Compound, Space group, Case, Method, Remark, Result
Cu3Cd2Ga, R-3m, -, DFT-r2SCAN, -, formation energy -0.08 eV per atom
HgV2TeO8, P21/c, -, DFT-r2SCAN, -, formation energy -1.76 eV per atom
In2TiO3, Pnma, -, DFT-r2SCAN, with most of the surface rearranged, mean surface energy of the equilibrium shape 0.24 J/m²; share of the equilibrium shape on its main form of face 75 %; flatness of the equilibrium shape 1.28; elongation of the equilibrium shape 1.67; sphericity of the equilibrium shape 0.81; formation energy of a 5 nm particle -2.029 eV per atom
Cd11Zn12BeO24, R3, -, B3LYP, -, density 5.92 g/cm³; energy above competing phases 58 meV/atom
CaAs2O4, P42/mbc, -, DFT-r2SCAN, -, volume 17.3 Å³ per atom
PrAgSe2, P21/c, -, DFT-r2SCAN, -, volume 25.0 Å³ per atom
TiNbCoNiSi2, Pmc21, -, DFT-r2SCAN, -, magnetic moment 0.00 μB per atom
Ba4Nb3F23, Cc, (0 2 1) facet, DFT-r2SCAN, perhaps lowered by a distortion, surface energy 0.40 J/m²
UZr3C4, I4132, -, DFT-r2SCAN, -, bulk modulus 226 GPa
SmOBr, P4/nmm, -, DFT-r2SCAN, -, electronic permittivity by r2SCAN 3.93
Os3Ga2Ge3, P-4n2, (0 0 1) facet, DFT-r2SCAN, -, ionization energy 4.73 eV
Cu2TiF6, P42/mnm, -, DFT-HSE06, -, calculated least direct gap 1.49 eV
Bi4Cu4S9, Pnma, -, DFT-r2SCAN, -, magnetic moment 0.00 μB per atom
SrAlSiN3, Cc, -, DFT-HSE06, -, calculated band gap 4.60 eV
LiTa2N3, Pmmn, -, DFT-r2SCAN, -, bulk modulus 238 GPa
MgZn2BeTe4, I-42m, -, DFT-HSE06, -, "complexity factor of the holes in HSE06 1.6; hole mass in HSE06, in the lightest direction 0.52 mₑ; hole mass in HSE06, in the heaviest direction 0.53 mₑ; least vertical distance from the holes' band to the next, near its edge, in HSE06 0.01 eV; assured complexity factor of the holes in HSE06 1.6; assured density-of-states mass of the holes in HSE06 0.72 mₑ"